First-principles data

Within r2SCAN, orthorhombic Ca2InGe [Amm2] is found to have a magnitude of e²qQ/h at the Ge site of 19.1 MHz and a highest-frequency Ge NQR line of 3.08 MHz.
Within r2SCAN, tetragonal ScZr2Ga9 [P4/mmm] is found to have an imaginary part of the interband dielectric function at 3 eV of 17 and an imaginary part of the interband dielectric function at 5 eV of 12.
Within r2SCAN, triclinic Na2LuF6 [P1] is found to have a Lu 5d PDOS per atom integrated over occupied states of 1.0, a Lu 5d-band center vs. VBM (occupied states) of -2.58 eV, a Lu 4f PDOS per atom integrated over occupied states of 14, a Lu 4f-band center vs. VBM (occupied states) of -0.36 eV, a F 2p PDOS per atom integrated over occupied states of 5.6 and a F 2p-band center vs. VBM (occupied states) of -1.75 eV.
TmPO4 [I41/amd] was studied in r2SCAN, where its ratio of bulk modulus to shear modulus equals 2.16, its longitudinal sound velocity equals 6.46 km/s, its transverse speed of sound equals 3.46 km/s, its Debye-averaged speed of sound equals 3.86 km/s, its Debye temperature θD equals 510 K and its amorphous limit of the lattice thermal conductivity equals 1.5 W/(m K).
Within r2SCAN shifted to the HSE06 gap, iodopyromorphite (Pb5(PO4)3I) is found to have a long-wavelength refractive index of 2.10, an ε∞ of 4.40, an optical constant n at 589 nm of 2.16, a static electronic birefringence of 0.018, an optical anisotropy Δn (589 nm) of 0.023 and an Abbe number of 22.
Ta2Se8I [I422] was studied in r2SCAN+rVV10 (remark: metallic, and in good metals electrons carry most of the heat), where its ratio of bulk modulus to shear modulus equals 2.57, its longitudinal sound velocity equals 2.60 km/s, its transverse speed of sound equals 1.32 km/s, its Debye-averaged speed of sound equals 1.48 km/s, its Debye temperature θD equals 147 K and its amorphous limit of the lattice thermal conductivity equals 0.33 W/(m K).
Within r2SCAN+U, monoclinic NpO(SO4) [C2/c] is found to have a Np 6d PDOS per atom integrated over occupied states of 1.3, a Np 6d-band center vs. VBM (occupied states) of -4.51 eV, a Np 5f PDOS per atom integrated over occupied states of 3.8, a Np 5f-band center vs. VBM (occupied states) of -0.91 eV, a S 3p PDOS per atom integrated over occupied states of 1.2 and a S 3p-band center vs. VBM (occupied states) of -7.75 eV.
Within r2SCAN, YSc2RhPd2Sn3 [Amm2] is found to have a ⟨q_Bader⟩(Y) of 1.66 e, a ⟨q_Bader⟩(Sc) of 1.59 e, a ⟨q_Bader⟩(Rh) of -1.21 e, a ⟨q_Bader⟩(Pd) of -1.44 e and a ⟨q_Bader⟩(Sn) of -0.25 e.
Within r2SCAN, LaMnZn11 [C2/m] is found to have a magnitude of e²qQ/h at the Mn site of 13.4 MHz and a highest-frequency Mn NQR line of 4.00 MHz.
rhombohedral sodium hexachlorotitanate(IV) [R-3] was studied in r2SCAN+rVV10, where its mean atomic volume equals 24 Å3/atom.
Within r2SCAN, Rb3Mg2H7 [I4/mmm] is found to have a Rb 4p PDOS per atom integrated over occupied states of 6.0, a Rb 4p-band center vs. VBM (occupied states) of -10.09 eV, a H 1s PDOS per atom integrated over occupied states of 1.7 and a H 1s-band center vs. VBM (occupied states) of -1.37 eV.
Within r2SCAN, orthorhombic CaYSn2 [Amm2] is found to have an elastic tensor component C11 of 103 GPa, an elastic tensor component C12 of 44.1 GPa, an elastic tensor component C13 of 22.5 GPa, an elastic tensor component C22 of 99.9 GPa, an elastic tensor component C23 of 23.9 GPa and an elastic tensor component C33 of 116 GPa.
Within r2SCAN, rhombohedral Ca3Pt8Ga [R3m] is found to have a ⟨q_Bader⟩(Ca) of 1.43 e, a ⟨q_Bader⟩(Pt) of -0.60 e and a ⟨q_Bader⟩(Ga) of 0.49 e.
Within r2SCAN, AcScIrO6 [P312] is found to have an Ir 5d PDOS per atom integrated over occupied states of 6.0, an Ir 5d-band center vs. VBM (occupied states) of -4.98 eV, an O 2p PDOS per atom integrated over occupied states of 4.8 and an O 2p-band center vs. VBM (occupied states) of -2.70 eV.
monoclinic Sr2ZrIrO6 [P21/c] was studied in r2SCAN, where its mass per unit volume equals 7.06 g/cm3.
orthorhombic Zr3Au4Zn4 [Immm] was studied in r2SCAN, where its average Bader volume per Zr atom equals 14.8 Å3, its average Bader volume per Au atom equals 22.4 Å3 and its average Bader volume per Zn atom equals 14.5 Å3.